| Crystal | Symmetry | System | Functional | Result |
|---|---|---|---|---|
| ZnCu$_2$Ge | Fm$\bar{3}$m | - | DFT-PBEsol | volume 13.3 Å³ per atom |
| LiBGeO$_4$ | I$\bar{4}$ | -0.8% equibiaxial strain in (001) | DFT-PBEsol | strain normal to the (001) plane 0.829 % |